Calculated properties

HSE06 gives V_O–S complex near the a-Al2O3/a-In3GaZn2O8 interface (0.4 Å into the amorphous In3GaZn2O8 from interface 1) (remark: one site in one model; a lower structure may be missing; the passivant doesn't stay bonded at the defect; includes a wider rearrangement of the stack; an unsure charge correction; its depth differs with its charge; not checked against measurements) a sulfur binding energy (positive when bound, relative to the free atom) for EF at the top of the valence band of amorphous In3GaZn2O8 of 10.08 eV and an energy gain on capture of a free S atom (positive if bound), Fermi level at the centre of the a-In3GaZn2O8 gap of 5.56 eV.

HISS gives a dangling bond on a Si atom back-bonded to three Si atoms, with S added, near the interface between HfO2 and Si(001) (0.6 Å into the Si from interface 1, the upper (001) face of Si against HfO2) (remark: one site in one model; the site was built around H, so may be tight; a lower structure may be missing; the passivant also bonds to other atoms; the defect moves or rebonds away from this site; not checked against measurements) an Eb(S) at constant q = 0 (vs. free S atom, Eb > 0 means bound) of 3.94 eV, a sulfur binding energy referenced to the free atom for a Fermi level in the middle of the silicon band gap (positive when bound) of 3.94 eV and a S detachment energy to a free atom (electron chemical potential at the Si conduction band bottom, positive if bound) of 3.72 eV.

HSE06 gives V_O–S complex near the a-HfO2/a-InGaZnO4 interface (5.7 Å into the amorphous HfO2 from interface 1) (remark: one site in one model; a lower structure may be missing; the passivant doesn't stay bonded at the defect; includes a wider rearrangement of the stack; an unsure charge correction; not checked against measurements) a sulfur binding energy (positive when bound, relative to the free atom) for EF at the top of the valence band of amorphous InGaZnO4 of 14.39 eV, an energy gain on capture of a free S atom (positive if bound), Fermi level at the centre of the a-InGaZnO4 gap of 9.14 eV and a binding energy Eb referenced to an isolated S atom, positive for a bound state, for the Fermi level at the conduction band minimum of amorphous InGaZnO4 of 3.89 eV.